Computed values

Within r2SCAN on HSE06 geometries, a Ta-on-Hf substitution complexed with a S-on-O substitution (Ta(Hf)–S(O)) in baddeleyite-type hafnia (charge -1, spin 1, on the O site with 3 Hf at a mean 2.08 Å, about C1 symmetry, nucleus: O with 3 Hf at 2.12 to 2.24 Å and 1 Ta at 2.16 Å, 2.16 Å from the atom with the most spin) is found to have a ¹⁷O quadrupole coupling constant of -0.82 MHz and a ∫(ρ↑ − ρ↓) dV over the atom's Voronoi cell of 0.079 electrons.